We ran GW (G0W0@HSE06) on ZnHgC4N4Se3S (P1, triclinic) and found that its calculated bandgap energy is 4.55 eV.

We ran MS0 on CsCa4As3 (P4/mmm, tetragonal) and found that its formation energy is -0.99 eV/atom.

When barium hexafluorostannate (BaSnF6) (R-3m, rhombohedral) (ε_[11-20] = +2%, uniaxial) is calculated with PBEsol+D3, the strain energy per atom is 1.239 meV/atom and the σ (uniaxial, tension positive) is 1.208 GPa.

When elemental fluorine (F) (R-3m, rhombohedral) (external pressure of 4 GPa) is calculated with HSE06+D3 (remark: doubtful: two programs disagree under rVV10), the relative volume change is -24.13 %.

We ran DSH+SOC on LaY2LuO6 (P3m1) (-1% biaxial strain in the (0001) plane) and found that its calculated bandgap energy is 6.68 eV.

We ran GGA-PBEsol on Ti2NiGa (P4/mmm, tetragonal) and found that its bulk modulus B is 146 GPa.

We ran HSE on PtAlO2 (R-3m, rhombohedral) and found that its bulk modulus B is 242 GPa.

We ran rMS-RPBEl on Sn2PtS4Se2 (C2/m, monoclinic) (ε_biax = -1% in the (100) plane) and found that its calculated direct gap Eg,dir is 1.312 eV.